DFT results

| Compound | Space group | Functional | Result |
|---|---|---|---|
| RuIr₂Sn₇(110) | I4/mmm | r2SCAN | surface energy per unit area 1.02 J/m² |
| SnGe₇ | P6₃mc | r2SCAN | formation enthalpy 0.04 eV per atom |
| Na2Ge(OH)6 | R-3 | r2SCAN+rVV10 | K0 40 GPa |
| LiLaBi₄O₁₂ | P2₁/m | r2SCAN+rVV10 | formation enthalpy -1.43 eV per atom |